A nanosheet of Ta₂Cr₂O₁₁ [R3̄m] (2-layer-thick film) was studied in r²SCAN+D3(BJ) (remark: doubtful), where its CBM effective mass equals 0.81 mₑ.